Simulation summary

Zr8RhPd3 (P4/mmm) by DFT-r2SCAN => lightness in the CIE L*a*b* color space 82, color coordinate a* 0.00, b* 2, colour coordinate C* (CIELAB) 2
Tb6NiBr10 (P-1) by r2SCAN+rVV10 => m*_DOS (electrons) 1.1 mₑ, NC (300 K) 2.9e+19 cm⁻³, E_CB2 − E_CB1 0.11 eV, effective hole mass 1.5 mₑ, valence-band density-of-states effective mass 2.2 mₑ, VB effective density of states at 300 K 8.5e+19 cm⁻³
NaCaPO4 (Cmcm) by DFT-r2SCAN => hole effective mass along [100] 2.7 mₑ, hole effective mass along [001] 4.0 mₑ, hole effective mass along [010] 49 mₑ
Cd(OH)Cl (P63mc) by r2SCAN+rVV10 => electron occupation of the 3p subshell per chlorine atom 5.7, occupied Cl 3p band centre relative to the VBM -1.43 eV
La2Ge (P-62m) by DFT-r2SCAN => electron occupation of the 4p subshell per germanium atom 3.0, DOS-weighted average of E − EF over occupied Ge 4p states -1.70 eV
RaCuP2O7 (P-1) by DFT-r2SCAN => m*_DOS (electrons) 16 mₑ, NC (300 K) 1.6e+21 cm⁻³, E(next same-spin CB) − E(lowest CB) 0.00 eV, valence-band density-of-states effective mass 20 mₑ, VB effective density of states at 300 K 2.3e+21 cm⁻³, separation of the two highest valence bands in the VBM spin channel 0.04 eV
K3Au2 (Immm) by DFT-r2SCAN => interband contribution to ε2 at 3 eV 5.8, interband contribution to ε2 at 5 eV 3.4
Mg2Pt5Ge (Pbam) by DFT-r2SCAN => principal component of the electric field gradient at the magnesium site 0.62 ×10²¹ V/m², EFG asymmetry parameter η at the Mg site 0.74, magnitude of CQ(Mg) 3.00 MHz, frequency of the uppermost Mg NQR line 0.829 MHz, principal component of the electric field gradient at the germanium site 7.04 ×10²¹ V/m², EFG asymmetry parameter η at the Ge site 0.08
Ba2SrGa2O6 (I4/mmm) by DFT-r2SCAN => avg. Bader charge (Ba) 1.54 e, avg. Bader charge (Sr) 1.60 e, avg. Bader charge (Ga) 1.87 e, avg. Bader charge (O) -1.40 e
Hf3NiPd3As4 (Pm) by DFT-r2SCAN => Hf 5d projected DOS at the Fermi level (states/eV per Hf atom) 0.12, Ni 3d projected DOS at the Fermi level (states/eV per Ni atom) 0.097, Pd 4d projected DOS at the Fermi level (states/eV per Pd atom) 0.052, As 4s projected DOS at the Fermi level (states/eV per As atom) 0.003, As 4p projected DOS at the Fermi level (states/eV per As atom) 0.052
La5Au2Si2 (Cmce) by DFT-r2SCAN => unscreened plasma energy of the conduction electrons 1.99 eV, smallest principal value of unscreened ħω_p 1.75 eV, lowest bulk plasmon energy 12.07 eV, negative of the ratio of the real to the imaginary part of the permittivity at 633 nm 0.26, solar absorptance of an opaque sample 44 %, light transmittance τv of a 10 nm layer 35 %
Pt2AlCrO8 (Immm) by DFT-r2SCAN => lightness in the CIE L*a*b* color space 54, color coordinate a* -1, b* -4, colour coordinate C* (CIELAB) 4
Nb2VRh5 (Pbam) by DFT-r2SCAN => Nb 4d projected DOS at the Fermi level (states/eV per Nb atom) 0.37, V 3d projected DOS at the Fermi level (states/eV per V atom) 1.01, Rh 4d projected DOS at the Fermi level (states/eV per Rh atom) 0.36
CsBaVTe4 (P21/m) by r2SCAN+rVV10 => enthalpy of formation -1.09 eV per atom
Y2NiRhGa4 (Amm2) by DFT-r2SCAN => real part of the relative permittivity at 633 nm -3.2, ε2 at 633 nm 23
LaYIn4 (Imm2) by DFT-r2SCAN => electron occupation of the 5d subshell per lanthanum atom 2.3, DOS-weighted average of E − EF over occupied La 5d states -1.80 eV, electron occupation of the 4f subshell per lanthanum atom 0.1, DOS-weighted average of E − EF over occupied La 4f states -1.36 eV, electron occupation of the 4d subshell per yttrium atom 2.0, DOS-weighted average of E − EF over occupied Y 4d states -1.64 eV
Sc2Co3Ge5 (Cmc21) by DFT-r2SCAN => electron occupation of the 3d subshell per scandium atom 2.0, DOS-weighted average of E − EF over occupied Sc 3d states -2.30 eV, electron occupation of the 3d subshell per cobalt atom 8.0, DOS-weighted average of E − EF over occupied Co 3d states -1.62 eV, electron occupation of the 4s subshell per germanium atom 1.4, DOS-weighted average of E − EF over occupied Ge 4s states -8.91 eV
FeAuZn (P4/nmm) by DFT-r2SCAN => atomic volume 14.4 Å3/atom
Fe2Ni8Rh (C2/m) by DFT-r2SCAN => magnetic moment per atom 1.14 μB per atom
Na(ClO2)F2 (Cmcm) by r2SCAN shifted to the HSE06 gap => RI (long-wavelength limit) 1.61, clamped-ion dielectric permittivity ε(∞) 2.60, optical constant n at 589 nm 1.65, optical anisotropy Δn in the long-wavelength limit 0.318, double refraction for 589 nm light 0.367, Vd 24
Nb2Pd3 (I4/mmm) by DFT-r2SCAN => dip position in the reflection spectrum 400 nm, reflectivity at the dip 51 %
BaYbCdSbP (Cmc21) by r2SCAN+rVV10 => DOS-weighted average of E − EF over occupied Cd 4d states -9.72 eV, electron occupation of the 5s subshell per antimony atom 1.7, DOS-weighted average of E − EF over occupied Sb 5s states -9.59 eV, electron occupation of the 5p subshell per antimony atom 4.5, DOS-weighted average of E − EF over occupied Sb 5p states -2.57 eV, electron occupation of the 3p subshell per phosphorus atom 4.3
Sr2Pt4AgZn3 (P-4m2) by DFT-r2SCAN => principal component of the electric field gradient at the strontium site 1.65 ×10²¹ V/m², EFG asymmetry parameter η at the Sr site 0.50, magnitude of CQ(Sr) 12.1 MHz, frequency of the uppermost Sr NQR line 1.98 MHz, principal component of the electric field gradient at the silver site -0.76 ×10²¹ V/m², EFG asymmetry parameter η at the Ag site 0.00
Eu6ReO12 (R-3) by DFT-r2SCAN => magnetization 1.56 T, spin polarization of the density of states at the Fermi level 100 %